r²SCAN+rVV10 predicts that the reaction O-H* + HfCl4 → O-HfCl3* + HCl on rutile SnO2(110) with 4.7 nm⁻² terminal OH and 4.7 nm⁻² bridging OH (simulation cell cross-section 1.29 nm²) (remark: sensitive to the slab's thickness) has a H-Cl distance at the transition state (a bond that the reaction forms) of 1.70 Å, a Hf-O distance at the transition state (a bond that the reaction forms) of 2.04 Å, a O-H distance at the transition state (a bond that the reaction breaks) of 1.08 Å, a Hf-Cl distance at the transition state (a bond that the reaction breaks) of 3.24 Å, a lower bound on the transition state's imaginary frequency of 68 cm-1 and a zero-point correction to the transition-state energy (relative to the separated reactants) of -0.08 eV.
r²SCAN+rVV10 gives the reaction MoOCl3* + H2 → MoHOCl2* + HCl on copper native-oxide model Cu2O(100) (5.6 bridging OH nm⁻²) with the O-MoOCl3* formed by O-H* + MoOCl4 → O-MoOCl3* + HCl (simulation cell cross-section 1.43 nm²) (remark: the precursor's own reaction is doubtful) a H-Cl distance at the transition state (a bond that the reaction forms) of 1.44 Å, a Mo-H distance at the transition state (a bond that the reaction forms) of 1.79 Å, a H-H distance at the transition state (a bond that the reaction breaks) of 1.15 Å, a Mo-Cl distance at the transition state (a bond that the reaction breaks) of 3.36 Å, a lower bound on the transition state's imaginary frequency of 47 cm-1 and a zero-point correction to the transition-state energy (relative to the separated reactants) of 0.08 eV.
r²SCAN+rVV10 gives the reaction MoOCl3* + H2 → MoHOCl2* + HCl on a-WO3 (4.1 OH nm⁻²), modelling the native oxide of tungsten, bearing the surface product of O-H* + MoOCl4 → O-MoOCl3* + HCl (simulation cell cross-section 1.46 nm²) (remark: one patch of a glass that a learned potential made; the precursor's own reaction is doubtful; the reference surface relaxed to a lower form) a H-Cl distance at the transition state (a bond that the reaction forms) of 1.48 Å, a Mo-H distance at the transition state (a bond that the reaction forms) of 1.76 Å, a H-H distance at the transition state (a bond that the reaction breaks) of 1.06 Å, a Mo-Cl distance at the transition state (a bond that the reaction breaks) of 2.76 Å, a lower bound on the transition state's imaginary frequency of 125 cm-1 and a zero-point correction to the transition-state energy (relative to the separated reactants) of 0.09 eV.
r²SCAN+rVV10 predicts that the reaction Ge-H* + MoOCl4 → Ge-MoOCl3* + HCl on Si0.5Ge0.5(100), with OH on each dimer's Si and H on its Ge, on alternate sides of the row (1.22 nm² cell) (remark: one random arrangement of the alloy) has a H-Cl distance at the transition state (a bond that the reaction forms) of 1.67 Å, a Mo-Ge distance at the transition state (a bond that the reaction forms) of 2.82 Å, a Ge-H distance at the transition state (a bond that the reaction breaks) of 1.77 Å and a lower bound on the transition state's imaginary frequency of 353 cm-1.
r²SCAN+rVV10 predicts that the reaction Ge-H* + MoO2Cl2 → Ge-MoO2Cl* + HCl on H-terminated Ge(100)-(2×1), one H per surface dimer atom (simulation cell cross-section 1.28 nm²) has a H-Cl distance at the transition state (a bond that the reaction forms) of 1.53 Å, a Mo-Ge distance at the transition state (a bond that the reaction forms) of 2.74 Å, a Ge-H distance at the transition state (a bond that the reaction breaks) of 1.93 Å and a lower bound on the transition state's imaginary frequency of 399 cm-1.
r²SCAN+rVV10 predicts that the reaction MoOCl3* + H2 → MoHOCl2* + HCl on disordered RuO2 layer on Ru(0001), with 3.8 OH per nm² (a model of ruthenium's native oxide), carrying the product of O-H* + MoOCl4 → O-MoOCl3* + HCl (1.57 nm² cell) (remark: one patch of a glass that a learned potential made) has a H-Cl distance at the transition state (a bond that the reaction forms) of 1.43 Å, a Mo-H distance at the transition state (a bond that the reaction forms) of 1.82 Å, a H-H distance at the transition state (a bond that the reaction breaks) of 1.15 Å, a Mo-Cl distance at the transition state (a bond that the reaction breaks) of 2.85 Å, a lower bound on the transition state's imaginary frequency of 211 cm-1 and a zero-point correction to the transition-state energy (relative to the separated reactants) of 0.09 eV.